Computed values

r²SCAN run on cubic IrFeTaTi in F-43m finished: bulk modulus B = 222 GPa
Stillinger-Weber (force field) run on HgZn3SeTe3 in Amm2 finished: bulk modulus B = 63 GPa